DFT results

lithium aluminum gallium oxide Li4Al3GaO8 (space group C2) | LDA (remark: doubtful: it includes the strain energy of another functional's geometry) | mixing enthalpy with respect to P41212 LiAlO2 and P41212 LiGaO2 2.657 meV atom⁻¹